Computed values

r2SCAN run on LaMgGeSi (I4_1/amd, tetragonal) finished: elastic stiffness constant C11 = 135 GPa, elastic stiffness constant C12 = 38.4 GPa, elastic stiffness constant C13 = 34.0 GPa, elastic stiffness constant C33 = 170 GPa, elastic stiffness constant C44 = 52.9 GPa, elastic stiffness constant C66 = 60.5 GPa